bare Co(0001), ordered monolayer of the amine C12H27N (R-NH2 → RNH2*, R = dodecyl), 5.44 molecules per nm², 2 per cell by r2SCAN+rVV10 on rev-vdW-DF2 geometries (remark: not checked against measurements; uncertain by about 0.2 μB) → change in spin moment of the ferromagnetic slab upon adsorption 0.0 μB per molecule